Sc₄TeSe₃Cl₄ in Fmm2, #42 | DFT (LDA) | electron effective mass 1.50 m_0